DFT results

Ti3O3N2 [Cmcm, No. 63] | r2SCAN+U | enthalpy of formation -2.50 eV per atom